Simulation summary

DFT-r2SCAN run on Co1 P1 Ti1 (Pnma, no. 62) finished: mass per unit volume = 6.36 g/cc, formation energy with respect to competing phases = -153 meV/atom, E_coh per atom = 5.40 eV atom⁻¹, density of states at the Fermi level = 0.17 per eV per atom
phonons alone in PBEsol, at 300 K run on Ca1 Cu2 Ge2 (I4/mmm, no. 139) finished: electron mean free path at 300 K = 12.5 nm
r²SCAN+D4 run on I1 Sc1 Te1 (P21/m, no. 11) finished: minimum splitting between the top two valence bands near the VBM = 0.02 eV, m_h* along the lightest direction = 0.45 mₑ, highest hole effective mass in any crystal direction = 1.16 mₑ, energy separation between the highest and second-highest valence bands at the VBM k-point = 0.09 eV, maximum-to-minimum intralayer m_h* ratio = 2.6, minimum in-plane hole mass m_h* = 0.45 mₑ
DFT-r2SCAN run on Cd1 Pd1 Zr4 (P4/mmm, no. 123) finished: unscreened plasma frequency ω_p from the r²SCAN functional = 3.26 eV, r2SCAN resistivity of a square wire of width 8 nm at 300 K = 67.6 micro-ohm cm, phonon-limited resistivity at 77 K from the Ziman formula (r2SCAN) = 12.67 micro-ohm cm, temperature coefficient of the phonon-limited resistivity at 300 K in r2SCAN = 0.35 % per K, Drude relaxation time at 300 K (r2SCAN) = 7.3 fs, ratio of the resistivity along the least conductive direction to that along the most conductive = 1.93